crystal, case, method, V-O Wiberg bond order (bond to the leaving group), intrinsic atomic orbital charge on the central V [e], intrinsic atomic orbital charge on the leaving O [e]
the second transition state in the aqueous cleavage of the V-O bond of VO(OH)2-OVO(OH)2 (a cluster model of V2O5) by HCl, "3 further explicit waters, etchant at 1 mol/L, its parts already together, a path on which the metal first binds the new group; at this point: H transfer", ωB97M-V/SMD//B3LYP-D4, 0.72, 1.33, -0.81